Calculated properties

Cs2AgTaSe4 in Fddd, +1% uniaxial strain along [010] | PBEsol | static dielectric constant κ: 8
SrZnC2O6 in R-3, +0.75% biaxial strain in the (10-10) plane | r2SCAN | static dielectric constant κ: 11
Ag3TaSSe3 in R3m, -0.75% biaxial strain in the (0001) plane | PBEsol | static dielectric constant κ: 6
BaSrH3I in C2/m | r2SCAN | static dielectric constant κ: 12